At the r²SCAN+rVV10 level, the band of the bend of OH bonded to Si (mixed with the motion of the slab's own bonds; Si-O stretch of OH bonded to Si; the lower in wavenumber of 2 such; 2 modes per cell) at the reacting site after the step O-HfCl3* + HCOOH → O-HfCl2(O2CH)* + HCl (earlier: HfCl4 binds at O-H and loses Cl as HCl) on (101)-oriented alpha-cristobalite SiO2 with 4.9 Q3 Si-OH surface sites per nm² (lateral cell size 1.6 nm²) (remark: such values missed their lab check in r2SCAN+rVV10; the product may have lower forms; less sure, as it couples to atoms that were held) shows a minimum harmonic wavenumber among the band's modes of 860 cm^-1 and a harmonic wavenumber of the highest mode in the band of 870 cm^-1.